Calculated properties

monoclinic SnPtS2Se2 (P2/m); PBE+D3(BJ); shear modulus (Hill average): 27.49 GPa; Young's modulus (Hill average): 67.94 GPa; Poisson's ratio (Hill average): 0.236